amorphous GaZnO_x (Ga/Zn = 2/1), Ga atom (bonded to 4 O; 3.62 Å from the defect) at an O vacancy holding one H (charge +1; as H on metal; the missing O was bonded to 3 Ga; nearest metals Ga at 1.7 Å, Ga at 2.1 Å, Ga at 3.0 Å, Ga at 3.0 Å and Zn at 3.1 Å)
functional: HSE06 on r2SCAN geometries
remark: such values missed their lab check; a learned potential made the glass
quadrupole coupling C_Q of ⁷¹Ga: -10.5 MHz

amorphous GaZnO_x (Ga/Zn = 5/1), Ga atom (bonded to 4 O; 2.35 Å from the defect) at an O vacancy holding two H (charge +2; as one H on metal and a hydroxyl; the missing O was bonded to 3 Ga; nearest metals Ga at 1.8 Å, Ga at 1.8 Å, Ga at 2.5 Å, Ga at 3.3 Å and Ga at 3.4 Å)
functional: r2SCAN
remark: such values missed their lab check; a learned potential made the glass
quadrupole coupling C_Q of ⁷¹Ga: 19.4 MHz
field-gradient asymmetry η: 0.49

amorphous GaZnO_x (Ga/Zn = 1/1), Ga atom (bonded to 4 O; to 5 O without the defect; 2.75 Å from the defect) at interstitial H (charge -1; as a hydroxyl; nearest metals Ga at 2.5 Å, Zn at 2.6 Å, Zn at 2.7 Å, Ga at 2.7 Å and Ga at 3.6 Å)
functional: HSE06 on r2SCAN geometries
remark: such values missed their lab check; a learned potential made the glass; metals trap two of the electrons; includes a lasting rearrangement of the glass
quadrupole coupling C_Q of ⁷¹Ga: -4.8 MHz

a-InGaZnO (In:Ga:Zn = 1:4:1), Ga atom (bonded to 5 O; 2.55 Å from the defect) at interstitial H (charge +1; as a hydroxyl; nearest metals Ga at 2.3 Å, Zn at 2.3 Å, Ga at 2.4 Å, Ga at 2.5 Å and In at 2.8 Å)
functional: LAK on r2SCAN geometries
remark: such values missed their lab check; a learned potential made the glass
quadrupole coupling C_Q of ⁷¹Ga: 12.1 MHz